Calculated properties

When the Ca_Al-Zn_Al complex in AlN (aluminum nitride) (charge 0, spin 1, about C1 symmetry, nucleus: N with 3 Al at 1.90 to 1.94 Å and 1 Ca at 2.23 Å, with the most spin) is calculated with PBEsol on HSE06 geometries, the isotropic hyperfine parameter A_iso of ¹⁴N is 6.75 MHz, the ¹⁴N anisotropic hyperfine constant b (A∥ = a + 2b) is 11.7 MHz, the ¹⁴N NQCC is 2.95 MHz and the atomic spin population (Voronoi partitioning) is 0.504 electrons.
We ran r²SCAN on HSE06 geometries on Al on B's site next to N on B's site in h-BN (space group P63/mmc) (at the measured lattice, charge +1, spin 1/2, about C1 symmetry, nucleus: N with 3 N at 1.34 to 1.40 Å, part of the defect and with the most spin) (remark: in a test radical the isotropic part was over 25% off the all-electron value) and found that its isotropic hyperfine parameter A_iso of ¹⁴N is 51.1 MHz and its ¹⁴N anisotropic hyperfine constant b (A∥ = a + 2b) is 31.2 MHz.
When K_Ga in GaN (gallium nitride) (charge -1, spin 1/2, about Cs symmetry, nucleus: N with 3 Ga at 1.94 to 1.96 Å and 1 K at 2.33 Å, with the most spin) is calculated with r²SCAN on HSE06 geometries (remark: in a test radical the isotropic part was over 25% off the all-electron value), the isotropic hyperfine parameter A_iso of ¹⁴N is 54.6 MHz and the ¹⁴N anisotropic hyperfine constant b (A∥ = a + 2b) is 37.5 MHz.